Simulation summary

Formula, Symmetry, Functional, VB spin splitting [meV], Spin-splitting energy ΔE (CB) [meV]
Tl2ZrCl5F, "I4mm, No. 107", r2SCAN with spin–orbit coupling, 0.00, 0.00